First-principles data

α-cristobalite SiO2(101) with 4.9 single Si-OH groups per nm², reaction O-VO(OiPr)2* + H2O → O-V(OH)2(OiPr)2* (addition across a double bond; following O-H* + VO(OiPr)3 → O-VO(OiPr)2* + iPrOH; the grafted V is bonded to one O of the surface), A = 1.63 nm² per surface cell; RPBE//r2SCAN+rVV10 (remark: not checked against measurements); adsorption energy before reaction (negative if bound) -0.38 eV; reaction energy (from the separated reactants to the product) 0.81 eV; reaction energy (from the separated reactants to the product, at the best site found) 0.93 eV
bare m-ZrO2(001) surface, etch step CH3Cl(g) → CH3 (on 1 O) + Cl (on 2 Zr) (CH3Cl breaking its C-Cl bond), surface area of 1.07 nm² per cell; RPBE//r2SCAN+rVV10 (remark: not checked against measurements; the surface is metastable, as it has a lower form); adsorption energy before reaction (negative if bound) -0.05 eV; reaction energy (from the separated reactants to the product) -0.83 eV